Q: What does r²SCAN+U give for ThMn<sub>2</sub>O<sub>6</sub> [#162]?
A: The calculated band gap is 2.8 eV.